Q: What does Boltzmann transport with scattering in proportion to the density of states (r²SCAN's bands fitted to HSE06's, with spin-orbit coupling) give for ZrTeS (space group P21/m) (temperature: 600, bands: hse06, doping: 20)?
A: The Seebeck coefficient at 600 K and an electron concentration of 10²⁰ cm⁻³ with a scattering rate proportional to the density of states is -13 μV K⁻¹ and the Seebeck coefficient α at 600 K for 10²⁰ cm⁻³ hole doping with relaxation time τ ∝ 1/DOS is 55 μV K⁻¹.